L12 NbRu3 in Pm-3m, substitutional Si on the Nb site, 12.5% Si | r2SCAN meta-GGA | lattice constant a: 3.859 Å | mean distance from the doped site to its 12 nearest neighbours: 2.665 Å | change in volume per atom: -1.042 %
Ir3InB in R-3m | DFT (PBEsol) | density of states within about 0.4 eV of the Fermi level: 0.395 states/eV per atom
C2 F1 Sc4 in R-3m, neutral vacant C site, 28-atom cell | DFT (PBEsol) | density of states within about 0.4 eV of the Fermi level: 0.652 states/eV per atom
Ca5Al4 in C2/m, Cd substituting for Al (next to 1 Al), 1 in 16 | DFT (PBEsol) | density of states within about 0.4 eV of the Fermi level: 0.769 states/eV per atom